At the LDA level, Na₃AsSe₃ (P2₁3) (biaxially strained by -2.4% in the (001) plane) shows a hole conductivity effective mass (directional harmonic mean) of 1.692 mₑ. At the GLLB-SC level, MoW₃S₄Se₄ (P3m1) (-3% equibiaxial strain in (0001), other strain components zero) (remark: doubtful) shows a hole conductivity effective mass (directional harmonic mean) of 0.782 mₑ. According to MACE-MPA-0 (machine-learned potential), IrCoCu₂Al₄ intermetallic (Cmm2) (remark: without LO-TO splitting) has a highest-frequency Γ mode without LO–TO splitting of 471 cm-1. According to SevenNet-l3i5 (machine-learned potential), scandium indium nitride (Sc₅InN₆) (C2/m) (remark: without LO-TO splitting) has a highest-frequency Γ mode without LO–TO splitting of 642 cm-1. According to r²SCAN, niobium hafnium oxide (NbHf₃O₈) (P2/m) (+2% strain applied along the [010] axis) (remark: doubtful) has a N(E) within ~0.4 eV of E_F of 0.258 states/eV per atom. At the PBE+D4 level, ordered CdSe₀.₅Te₀.₅ (R3m) (remark: without LO-TO splitting) shows a highest-frequency Γ mode without LO–TO splitting of 175 cm-1. According to LDA, 1T-hafnium(IV) selenide (P-3m1) has an average volume per atom of 23.2 Å3/atom. At the GGA-PBE level, a 2D form of copper monochloride shows a minimum optical phonon frequency ω_min at the Γ point (imaginary modes negative) of 52.69 cm-1. At the LDA level, gallium aluminum arsenide (Ga₄Al₃As₇) (Cm) (biaxially strained by +1.2% in the (100) plane) shows a length of lattice vector a of 13.13 angstrom, a cell parameter along the b axis of 4.038 angstrom, a cell parameter along the c axis of 12.08 angstrom, a ρ_calc of 4.610 g/cm³, a mean NN distance of 2.443 angstrom and a smallest first-neighbour distance of arsenic of 2.440 angstrom. At the GGA-PBE level, CsGeI2Br (Pmmm) shows an average volume per atom of 40.6 Å3/atom. According to LDA, PdAuSn₆Bi₂ intermetallic (P2) has an average volume per atom of 24.9 Å3/atom. According to GGA-PBEsol, ZnAuGaO4 (R3m) has an average volume per atom of 11.7 Å3/atom. According to LDA (VWN), cubic perovskite YAlO3 (Pm-3m) has a hole conductivity effective mass (directional harmonic mean) of 0.795 mₑ. At the GGA-PBEsol level, C₅SnN₈ (I-4) (pressure: 3 GPa) shows a change in cell volume of -2.288 %. According to GGA-PBEsol, iron vanadium oxide (FeVO₃) (R3c) has a net spin moment of 0.60 μB/atom. When FeVO3 (phase not stated) is measured, the saturation moment per atom is 0.03 μB (4.2 K, at 11 kG, weak net moment, vibrating coil magnetometer). At the LAK level, WTaIrPt intermetallic (Pmm2) shows a N(E) within ~0.2 eV of E_F of 0.618 states/eV per atom and an average Fermi velocity of 4.327 10⁵ m/s. At the GGA-PBE level, rhombohedral cesium trichlorogermanate (R3m) shows a calculated smallest direct gap of 2.081 eV. According to PBE+D3(BJ), ReSeTe (P3m1) (cell parameters taken from WSeTe) has a mean NN distance of 2.597 angstrom and a mean distance d_avg of the 6 nearest atoms from the Re site of 2.617 angstrom. According to LDA, ordered HgSe₀.₅Te₀.₅ (P3m1) (remark: doubtful) has a Voigt–Reuss–Hill shear modulus of 12.68 GPa, an E_Hill of 35.14 GPa, an elastic stiffness c11 of 67.93 GPa, an elastic stiffness c12 of 46.93 GPa, an elastic stiffness c13 of 36.66 GPa and an elastic stiffness c33 of 84.47 GPa. At the GGA-PBEsol level, AgSbSSe (P21/m) shows a ρ_calc of 6.582 g/cm³, a mean NN distance of 2.728 angstrom, a length of lattice vector a of 6.643 angstrom, a cell parameter along the b axis of 4.004 angstrom, a cell parameter along the c axis of 6.884 angstrom and a β (conventional cell) of 110.1 deg. At the PET-OMAD-S+D3(BJ) (machine-learned potential) level, Ga4SeS3 (P3m1) (+2.4% biaxial strain in the (0001) plane) shows an average volume per atom of 21.6 Å3/atom. According to revTPSS, hafnium rhenium silicide (HfReSi) (P-62m) has a N(E) within ~0.2 eV of E_F of 0.263 states/eV per atom. At the r2SCAN+rVV10 level, Ga₂B₂N₃As (Pmm2) (pressure: 3 GPa) shows a hole conductivity effective mass (directional harmonic mean) of 1.127 mₑ. At the GGA-PBE level, tungsten vanadium carbide (WVC₂) (Pmm2) shows a N(E) within ~0.2 eV of E_F of 0.750 states/eV per atom and an average Fermi velocity of 2.914 10⁵ m/s. According to HSE06@PBE, ordered Mg₀.₅Zn₀.₅Se (R-3m) (pressure: 1.5 GPa) has a calculated E_g of 1.12 eV. At the GGA-PBEsol level, ordered Sn₀.₇₅Ge₀.₂₅O₂ (I-42m) (biaxially strained by -1.2% in the (001) plane) shows a calculated E_g of 1.15 eV. According to SCAN, barium iron tantalate (P4/mmm) (remark: not the ground state) has a N(E) within ~0.2 eV of E_F of 0.148 states/eV per atom, an electron spin polarization in an energy window around E_F of -69.59 % and a maximum site-projected spin moment of 3.955 Bohr magnetons. According to r²SCAN, ordered Mg₀.₄Zn₀.₆O (Cm) (biaxially strained by -1.2% in the (001) plane) has a CBM effective mass of 0.28 mₑ. At the GGA-PBE level, NaAgHI (P4mm) (remark: doubtful) shows a cell parameter along the c axis of 5.845 angstrom. According to HSE06@PBE, beryllium mercury zinc telluride (BeHgZnTe₃) (Cm) has a calculated smallest direct gap of 1.712 eV. According to GGA-PBE, AlGaSb2 (P3m1) has an average volume per atom of 30.1 Å3/atom. According to CHGNet 0.3.0 (machine-learned potential), ordered Ca₀.₅Sr₀.₅O₂ (I422) (-1.5% strain applied along the [001] axis) has a minimum optical phonon frequency ω_min at the Γ point (imaginary modes negative) of 68.90 cm-1.